Calculations on v_Zr^{0} in SrZrN2 (R-3m) (28-atom cell, chemical potentials of the pure elements) with DFT-PBEsol (remark: doubtful: it includes the strain energy of another functional's geometry) yield a formation energy of 11.20 eV.